Calculated properties

When a polar o-phase (Pca21) Hf₀.₅Zr₀.₅O₂ (110) film with 8 layers of metal ions and vacuum on both sides (Ps along c, interleaved Hf and Zr atomic layers, double-sided HCl adsorption, 1 per side per 37 Å² cell) is calculated with LDA on r2SCAN+rVV10 geometries (remark: not checked against measurements), the E_surf (mean of both faces, relative to the crystal and free HCl at 0 K) is 0.6 J/m^2, the relative energy (references: bulk monoclinic P21/c and free HCl, 0 K) is 220.1 meV per cation, the E_rel of the parent crystal (reference: bulk monoclinic P21/c) is 43.9 meV per cation and the [E(slab + n HCl) − E(bare slab) − n E(HCl)]/n is -2.689 eV.

We ran r2SCAN-D4//ωB97X-D3(BJ) on the gas-phase dissociative electron attachment e⁻ + B(OMe)3 → B(OMe)2⁻ + OCH3 (remark: not checked against measurements) and found that its minimum energy thermochemically required for the reaction at 0 K is 5.13 eV.

When an intact O₂ molecule in the interstitial space of amorphous In–Ga–Zn oxide (In/Ga/Zn = 5/1/6) (site bordering a void, geometry at charge 0: spin-triplet O₂, both O atoms without metal bonds) is calculated with HISS (remark: a learned potential made the glass; not checked against measurements, and a related check on crystals missed; one site in one model), the Ec − ε(0/-1) is 1.32 eV.

We ran LAK ΔSCF on r2SCAN geometries on a Ga atom (with a share of the trapped electrons; neighbours O at 1.85, 1.87 and 1.98 Å; nearest metal Ga at 2.60 Å; 1.66 Å from the defect) at an O vacancy (charge 0; the missing O was bonded to 2 Ga and 1 Zn; nearest metals Ga at 1.5 Å, Ga at 1.7 Å, Zn at 2.2 Å, Ga at 3.2 Å and Ga at 3.3 Å) in amorphous Ga-Zn-O with Ga:Zn = 2:1 (remark: not checked against measurements; a learned potential made the glass) and found that its Ga 2p XPS binding energy shift vs. the mean over Ga atoms in the defect-free film is -0.37 eV.

When the reaction RuCpEt(CO)2 → RuC9H10O2* (in which the surface's Si-N bond parts; RuCpEt(CO)2 = dicarbonyl(cyclopentadienyl)(ethyl)ruthenium) at a full inhibitor layer of acetylacetone (enol) (bound by Hacac + NH2* → C5H7O2* + NH3; 3.4 per nm²) on amorphous Si₃N₄ with surface densities of 4.3 NH₂ and 4.3 NH per nm² (1.16 nm² surface unit cell, gas-phase pressure of 10 Pa) is calculated with transition-state theory on rev-vdW-DF2//r2SCAN+rVV10 (remark: not checked against measurements; from a constrained structure, not a true saddle; its edge-sharing tetrahedra may be unusually reactive; one patch of a glass that a learned potential made; the slab has a lower form; with estimated vibrations), the log k (base 10, k in s⁻¹) for the surface reaction from the adsorbed state at 250 °C is -40.1.

When ZB Ga₀.₇₅Sc₀.₂₅N containing 2.08% indium (cation basis) (fully relaxed, single Ga₃₅Sc₁₂InN₄₈ SQS) is calculated with r2SCAN+rVV10 (remark: not checked against measurements), the a is 4.593 Å.

When the reaction 2 MoO2Cl2(g) + 8 HCOOH(g) → Mo(s) + MoCl4(g) + 8 CO2(g) + 4 H2(g) + 4 H2O(g) is calculated with optB88-vdW//rev-vdW-DF2 (remark: this method missed its lab check, putting depositions too far uphill), the electronic energy of reaction is 0.61 eV, the thermodynamic driving force as ΔG of reaction at 200 °C, each gas at 1 bar is -4.09 eV, the thermodynamic driving force as ΔG of reaction at 300 °C, each gas at 1 bar is -4.90 eV and the thermodynamic driving force as ΔG of reaction at 400 °C, each gas at 1 bar is -5.72 eV.

When an In atom (with a share of the trapped electrons; neighbours O at 2.14, 2.18, 2.18 and 2.59 Å; nearest metal Zn at 2.64 Å; 2.88 Å from the defect) at an O vacancy holding one H (charge -1; as H on metal; the missing O was bonded to 1 Ga and 2 Zn; nearest metals Ga at 1.8 Å, Zn at 2.1 Å, Zn at 2.6 Å, In at 2.9 Å and Ga at 3.1 Å) in amorphous InGaZnO4 of low density (5.53 g/cm³) is calculated with r2SCAN (remark: such values missed their lab check, which had only other elements; a learned potential made the glass; the structure isn't a minimum in HSE06; it may ionize in a larger cell; metals trap two of the electrons, and in HSE06 such forms are almost never as stable as charge +1; includes a lasting rearrangement of the glass), the ¹¹⁵In NMR quadrupolar coupling parameter C_Q is -335 MHz and the electric-field-gradient (EFG) asymmetry η is 0.55.